Calculated properties

atomic Si adsorbed on Al/Cu-terminated η2-CuAl(001) (axes b < c < a) by rev-vdW-DF2 -> shortest Si-Al distance (adsorbate Si, surface Al) 2.51 Å, shortest Si-Cu distance (adsorbate Si, surface Cu) 2.54 Å